Calculations on the reaction ZrCp2Cl2* + AlCl2* → ZrCp2Cl* + AlCl3* on Al-terminated D023-ZrAl3(110) with optB88-vdW//rev-vdW-DF2 (remark: the same calculation in rev-vdW-DF2 missed its lab check; a lower minimum lies just before the saddle; the top lies below the separated reactants or products) yield an energy barrier measured from the isolated adsorbed reactants of -0.25 eV.
Calculations on the elementary step Al(CH3)2Cl* + NiCl2* → Al(CH3)2Cl2* + NiCl* on Al/Ni-terminated NiAl(110) with optB88-vdW//rev-vdW-DF2 (remark: the same calculation in rev-vdW-DF2 missed its lab check; further bonds break past the saddle) yield an energy barrier measured from the isolated adsorbed reactants of 0.18 eV.
Calculations on the reaction CuI* + Al* → AlI* + Cu* on Cu(111) with r2SCAN+rVV10//rev-vdW-DF2 (remark: the same calculation in rev-vdW-DF2 missed its lab check; the saddle is only one stage's, and another may be higher; a lower minimum lies just before the saddle; DFT didn't follow the whole path; the top lies below the separated reactants or products) yield an energy barrier measured from the isolated adsorbed reactants of -0.06 eV.
Calculations on the reaction Si2H6* + Cl* → SiH3SiH2* + HCl* on Si/Ti-terminated Ti5Si3(0001) with r2SCAN+rVV10//rev-vdW-DF2 (remark: the same calculation in rev-vdW-DF2 missed its lab check; run without spin, with rev-vdW-DF2's change with spin added; the program warned about an electronic state; a much lower path may exist) yield an energy barrier measured from the isolated adsorbed reactants of 3.40 eV.
With optB88-vdW//rev-vdW-DF2, we obtain for the reaction H2O* + I* → HI* + OH* on Al/Cu-terminated θ-CuAl2(101) (remark: the same calculation in rev-vdW-DF2 missed its lab check) an energy barrier measured from the isolated adsorbed reactants of 0.75 eV.
Calculations on the reaction MoI2* + H* → MoI* + HI* on Mo(111) with r2SCAN+rVV10//rev-vdW-DF2 (remark: the same calculation in rev-vdW-DF2 missed its lab check) yield an energy barrier measured from the isolated adsorbed reactants of 2.78 eV.
Calculations on the reaction TiCpCl3* + SiI3* → TiCpCl2* + SiClI3* on Si-terminated C49-TiSi2(021) (axes a < c < b) with rev-vdW-DF2 (remark: this method missed its lab check; an adsorbed state has a lower form, perhaps behind a barrier; the surface itself rearranges; an adsorbate has partly split; only an estimate, as no saddle converged; further bonds break past the saddle) yield an energy barrier measured from the isolated adsorbed reactants of 0.55 eV.
With r2SCAN+rVV10//rev-vdW-DF2, we obtain for *CHCHCHCHCHCH + *O → *CHCHCHCHCCH + *OH on W(110) (remark: the same calculation in rev-vdW-DF2 missed its lab check) an energy barrier measured from the isolated adsorbed reactants of 1.68 eV.
Calculations on the step in which surface-bound Al(N(CH3)2)3 and CoCl2 react to leave Al(N(CH3)2)3Cl and CoCl bound to the (110) face of CoAl terminated by aluminum and cobalt with rev-vdW-DF2 (remark: this method missed its lab check; the program warned about an electronic state; the barrier may be far too high, as the path may not begin at the reactant's lowest pose) yield an energy barrier measured from the isolated adsorbed reactants of 0.88 eV.
With r2SCAN+rVV10//rev-vdW-DF2, we obtain for the reaction Ru(CH2CHCHCH2)(PhEt)* + O* → Ru(cyclo[C(CH2CH2)CHCHCHCHCH])(CH2CHCHCH2)* + OH* on Ru(10-15) precovered with 5.9 O per nm² (1.69 nm² cell, PhEt: ethylbenzene) (remark: the same calculation in rev-vdW-DF2 missed its lab check on clean surfaces' barriers; the layer rearranges into a higher form than its reference, and a lower one may exist; the search may have missed a lower arrangement of the layer; further bonds break past the saddle) an energy barrier measured from the isolated adsorbed reactants of 1.43 eV.
Calculations on the reaction RhCl(CO)2* + H* → Rh(CO)2* + HCl* on Rh(211) precovered with 11.2 H per nm² (1.07 nm² cell) with RPBE//rev-vdW-DF2 (remark: the barrier may be too low, as DFT didn't follow the whole path; DFT didn't follow the whole path) yield an energy barrier measured from the isolated adsorbed reactants of 0.90 eV.
With rev-vdW-DF2, we obtain for the reaction Ir(EtCp)(cod)* + H* → Ir(cod)* + EtCpH* on Ir(100) (EtCpH: 1-ethylcyclopentadiene, cod: 1,5-cyclooctadiene) (remark: this method missed its lab check; the path may rise further; only an estimate, as no saddle converged) an energy barrier measured from the isolated adsorbed reactants of 0.41 eV.
Calculations on the reaction Co(Me-amd)2* + H* → Co(Me-amd)* + HMe-amd* on Co/Si-terminated CoSi(100) precovered with 10.2 H per nm² (1.56 nm² cell, HMe-amd: N,N'-dimethylacetamidine, Me-amd: N,N'-dimethylacetamidinate) with RPBE//rev-vdW-DF2 (remark: a lower minimum lies just before the saddle; DFT didn't follow the whole path) yield an energy barrier measured from the isolated adsorbed reactants of 1.33 eV.
Calculations on Ta(CH3)2(NH2)Cl2* + H* → Ta(CH3)(NH2)Cl2* + CH4* on the N-terminated ε-TaN(10-11) surface with RPBE//rev-vdW-DF2 (remark: a bond is so stretched that an adsorbate may be little more than its pieces; the barrier may be far too high, as the path may not begin at the reactant's lowest pose) yield an energy barrier measured from the isolated adsorbed reactants of 1.28 eV.
Calculations on the reaction Ni(tmeda)Cl2* + Si* → Ni(tmeda)Cl* + SiCl* on Ni/Si-terminated NiSi(010) (axes b < a < c) (tmeda: tetramethylethylenediamine) with rev-vdW-DF2 (remark: this method missed its lab check; a lower minimum lies just before the saddle; only an estimate, as no saddle converged; further bonds break past the saddle) yield an energy barrier measured from the isolated adsorbed reactants of 0.13 eV.
With rev-vdW-DF2, we obtain for the Langmuir–Hinshelwood step SiH4* + Cl* → SiH3* + HCl* on Cl-precovered (9.5 Cl per nm²), Si-terminated NiSi2(111) (supercell area of 1.15 nm²) (remark: this method missed its lab check on clean surfaces' barriers; the surface itself rearranges; the barrier may be too high, as the path starts above the reactants' lowest state; the layer rearranges into a higher form than its reference, and a lower one may exist) an energy barrier measured from the isolated adsorbed reactants of 2.89 eV.